{"compound": "amorphous InGaZnO4 of low density (5.24 g/cm³)", "system": "24 In atoms, defect-free, quenched sample 5", "method": "LAK on r2SCAN geometries", "remark": "such values missed their lab check, which had only other elements; a learned potential made the glass", "average absolute nuclear quadrupole coupling constant C_Q of ¹¹⁵In across all sites [MHz]": 216, "average absolute ¹¹⁵In NQCC (C_Q) across the 17 sites bonded to 5 O atoms [MHz]": 206, "average absolute ¹¹⁵In NQCC (C_Q) across the 6 sites bonded to 6 O atoms [MHz]": 231}